{"compound": "alpha-quartz SiO2", "system": "Se atom occupying an O lattice site, charge -1, spin 1/2, about C1 symmetry, nucleus: O with 2 Si at 1.59 to 1.67 Å, 1.67 Å from the atom with the most spin", "method": "HSE06", "remark": "this charge is never the stable one", "principal ¹⁷O hyperfine value (smallest in size) [MHz]": -15.9, "principal ¹⁷O hyperfine value (middle in size) [MHz]": -16.4, "principal ¹⁷O hyperfine value (largest in size) [MHz]": -23.5, "core-polarization part of the isotropic ¹⁷O hyperfine coupling [MHz]": 1.21}
{"compound": "hydroxylated monoclinic ZrO2(-111), with 4.5 bridging OH per nm²", "system": "MoO2Cl2 adsorbed on a full inhibitor layer of (dimethylamino)trimethylsilane (bound by SiMe3(NMe2) + H* → SiC3H9* + C2H7N; 3.0 per nm²), 1.33 nm² cell", "method": "rev-vdW-DF2//r²SCAN+rVV10", "remark": "not checked against measurements", "molecular adsorption energy (negative if bound) [eV]": -0.25}
{"compound": "bare a-Al2O3 slab", "system": "reaction Al(acnac)* + Hacnac(g) → Al(acnac)2* + H* (on O) (acnac = 4-iminopent-2-en-2-olate) at a top Al atom (originally bonded to 3 O), in-plane supercell area: 1.11 nm2", "method": "ωB97M-V//r²SCAN+rVV10", "remark": "not checked against measurements; a state may be metastable; crowded by its periodic images; one patch of a glass that a learned potential made", "reaction energy of the ligand's uptake [eV]": -2.22}
{"compound": "clean Ru(0001) surface", "system": "reaction Ru(tmm)(CO)3 → C7H5O3Ru* + H* (by C-H scission; Ru(tmm)(CO)3 = tricarbonyl(trimethylenemethane)ruthenium) at a full inhibitor layer of acetylacetone (enol) (bound by Hacac → C5H7O2* + ½ H2; 2.5 per nm²), less one molecule per cell,, 1.57 nm² periodic slab model", "method": "rev-vdW-DF2//r²SCAN+rVV10", "remark": "not checked against measurements; the top may be a constrained point on the way into the layer", "transition-state energy (relative to the separated reactants) [eV]": -0.32, "shift of the transition-state energy by the inhibitor (inhibited less uninhibited surface, each at its best site) [eV]": 2.72}
{"compound": "polar Pca2₁ HfO2 with cation-site fractions of 12.5% In and 12.5% Ta", "system": "zero stress, single Hf24In4Ta4O64 SQS, single domain, axis 1 ∥ long axis, axis 3 ∥ P (fluorite reference)", "method": "PBEsol", "remark": "not checked against measurements", "elastic constant C44 [GPa]": 86, "elastic constant C55 [GPa]": 82, "elastic constant C66 [GPa]": 121}
{"compound": "gaseous GeF4⁻", "system": "doublet, anion of: germanium tetrafluoride", "method": "ωB97X-D3(BJ)", "zero-point energy [eV]": 0.209, "lowest harmonic wavenumber [cm-1]": 145, "highest harmonic wavenumber [cm-1]": 637}
{"compound": "hydroxylated monoclinic HfO2(-111), with 2.3 terminal OH and 2.3 bridging OH per nm²", "system": "C atom (in C2H3O2; bonded to 2 O and C) of reacted acetic acid (split into C2H3O2 (on Hf) and H (on O)), coverage 0.76 per nm²", "method": "r²SCAN on r²SCAN+rVV10 geometries", "remark": "other products may be lower", "Bader charge of C (ground state) [e]": 1.65}
{"compound": "ordered Hf0.5Zr0.5O2", "space_group": "Pc, #7", "system": "complex formed by the O vacancy and a C atom occupying an O lattice site, polar orthorhombic phase, Hf and Zr in alternate (001) planes, charge +3, spin 1/2, on the O site with 1 Hf and 2 Zr at a mean 2.11 Å and the O site with 2 Hf and 1 Zr at a mean 2.11 Å, about C1 symmetry, nucleus: Zr with 6 O at 2.04 to 2.28 Å and 1 C at 2.27 Å, 2.27 Å from the atom with the most spin", "method": "HSE06", "remark": "the isotropic part is numerically unsure by about 3 MHz; the isotropic part lacks core polarization", "isotropic ⁹¹Zr hyperfine coupling a [MHz]": 7.53}
{"compound": "gas-phase dissociative electron attachment e⁻ + InCl(OMe) → In(OMe) + Cl⁻", "method": "PBE0-D3(BJ)//ωB97X-D3(BJ)", "remark": "not checked against measurements", "thermochemical threshold energy at 0 K [eV]": -1.44}
{"compound": "amorphous InGaO_x (In/Ga = 1/5)", "system": "O atom (bonded to 1 In and 3 Ga; 3.40 Å from the defect) at interstitial H (charge -1; as H on metal; nearest metals Ga at 1.7 Å, In at 2.0 Å, Ga at 3.1 Å, Ga at 3.2 Å and Ga at 3.2 Å)", "method": "r2SCAN", "remark": "such values missed their lab check; a learned potential made the glass; usually not the lowest form at this charge; includes a lasting rearrangement of the glass", "quadrupole coupling C_Q of ¹⁷O [MHz]": -2.00, "field-gradient asymmetry η": 0.85}
{"compound": "gaseous SeHCl", "system": "name: chlorohydridoselenium", "method": "ωB97M-V//ωB97X-D3(BJ)", "change in the cation's energy on relaxing from the neutral's geometry [eV]": -0.09, "change in the anion's energy on relaxing from the neutral's geometry [eV]": -1.35}
{"compound": "the reaction CCCHCO* → CCHCC* + O* on Cu(111)", "method": "RPBE//rev-vdW-DF2", "activation barrier from the adsorbed reactant [eV]": 2.02}
{"compound": "Ta(NH2)Br5_ad on N-term. ε-TaN(10-11)", "method": "optB88-vdW//rev-vdW-DF2", "remark": "the same calculation in rev-vdW-DF2 missed its lab check; some starts fell apart, so it may be short-lived", "formation energy (against Ta(s), HBr(g), NH3(g) and H2(g)) [eV]": -8.48}
{"compound": "reaction Co(EtCp)* → Co(cyclo[C(CHCH3)CHCHCHCH])* + H* on Si-terminated CoSi2(111)", "method": "harmonic transition-state theory on rev-vdW-DF2", "remark": "this method missed its lab check on barriers", "log10 of the forward rate constant in s⁻¹ (200 °C)": 3.9, "log10 of the forward rate constant in s⁻¹ (300 °C)": 5.5, "log10 of the forward rate constant in s⁻¹ (400 °C)": 6.7, "log10 of the backward rate constant in s⁻¹ (300 °C, per site at unit coverages)": 6.2}
{"compound": "Si", "space_group": "Fd-3m, #227", "system": "ordered alloy with Al on 1 of 16 Si sites, cell formula Si15Al, SG F-43m, charge 0, tensile axis [111], other σij = 0", "method": "PBEsol", "remark": "not checked against measurements; earlier instabilities weren't tested", "ideal tensile strength (first peak of the true stress) [GPa]": 19.1, "engineering tensile strain at the peak stress [%]": 20, "change in the ideal tensile strength from the pure host's [%]": -5.7}
{"compound": "loss of one Cl atom from adsorbed CH3Cl to the surface, forming CH3* and Cl*, on Si-terminated NbSi2(10-12)", "method": "RPBE//rev-vdW-DF2", "remark": "the reactant is unbound in this method, so this means little", "activation barrier from the adsorbed reactant [eV]": 0.72}
{"compound": "zinc-blende Si0.5Ge0.5", "system": "Fe atom occupying a Si lattice site, alloy with ordered site occupancy, spin-only moment 5 μ_B at charge state -1, 4 μ_B at charge state -2", "method": "DD-r²SCAN", "remark": "such values missed their lab check", "vertical photoionization energy (electron release from charge -2) [eV]": 0.12, "vertical emission energy if radiative (hole capture at charge -2) [eV]": 0.98, "vertical photoionization energy (hole release from charge -1) [eV]": 1.06}
{"compound": "amorphous In-Ga-Zn oxide (In:Ga:Zn = 2:1:1)", "system": "In atom (bonded to 5 O; 3.75 Å from the defect) at an O vacancy (charge 0; the missing O was bonded to 1 Ga and 2 Zn; nearest metals Ga at 1.6 Å, Zn at 1.6 Å, Zn at 2.8 Å, Zn at 3.0 Å and Zn at 3.3 Å)", "method": "LAK on r²SCAN geometries", "remark": "such values missed their lab check, which had only other elements; a learned potential made the glass", "quadrupole coupling C_Q of ¹¹⁵In [MHz]": 284}
{"compound": "a-InGaZnO4 obtained at a quenching rate of 270 K ps⁻¹", "system": "O atom (neighbours Ga at 1.83 Å (which has 4 O), In at 2.10 Å (5 O), In at 2.30 Å (5 O)), pristine structure from quench run 3, 1 eV line broadening, absolute energy scale set by the measured peak of ZnO", "method": "r²SCAN with half a core hole", "remark": "such values missed their lab check; a learned potential made the glass", "onset of the O K-edge absorption (where the cross-section reaches 0.25 Mb) [eV]": 531.32, "centroid of the O K-edge absorption (over 528 to 548 eV) [eV]": 538.46, "peak energy of the O K-edge absorption (1st of 3 peaks) [eV]": 533.2, "peak energy of the O K-edge absorption (2nd of 3 peaks) [eV]": 535.9, "peak energy of the O K-edge absorption (3rd of 3 peaks) [eV]": 538.8}
{"compound": "N dangling bond (backed by three Ga) with O in place of the N near the interface of Al2SiO5 on GaN(0001)", "system": "1.2 Å inside GaN from interface 2, Al2SiO5/GaN on the (000-1) N face", "method": "HISS", "remark": "one site in one model; not checked against measurements", "passivation reaction energy (negative if exothermic) exchanging atoms with O2 molecules and N2 molecules (Fermi level at mid-gap of GaN) [eV]": -4.26}
{"compound": "gaseous n-C5H12", "system": "name: pentane", "method": "ωB97M-V//ωB97X-D3(BJ)", "vertical ionization energy [eV]": 11.09, "adiabatic ionization energy [eV]": 10.01}
{"compound": "isolated Fe⁰–Cs⁰ atom pair", "system": "lowest state found, referenced to the free atoms", "method": "scalar-relativistic Hartree-Fock", "remark": "not checked against measurements", "interaction energy (1.3 Å apart) [eV]": 50.54, "interaction energy (1.4 Å apart) [eV]": 35.77, "interaction energy (1.5 Å apart) [eV]": 25.48, "interaction energy (1.6 Å apart) [eV]": 18.62, "interaction energy (1.8 Å apart) [eV]": 10.54, "interaction energy (2 Å apart) [eV]": 6.565}
{"compound": "the aqueous cleavage of the Ge-Ge bond of GeH(GeH3)(SiH3)-GeH3 (a cluster model of SiGe) by HF", "system": "3 further explicit waters, etchant at 1 mol/L, direct path with no adduct", "method": "B3LYP-D4/C-PCM", "remark": "this method missed its lab check; ωB97M-V's barriers for Ge and SiGe are far above those from measured etch rates", "Gibbs energy rise at 25 °C (between the two points that set ωB97M-V's barrier) [kJ/mol]": 172.9}
{"compound": "an adlayer of CO on Si/Ti-terminated C54-TiSi2(131) (axes a < b < c)", "system": "1.11 nm² cell", "method": "rev-vdW-DF2", "remark": "not checked against measurements; lies above a mixture of thinner and denser layers in rev-vdW-DF2", "mean adsorption energy per adsorbate (negative if bound) (11.8 per nm²) [eV]": -1.04}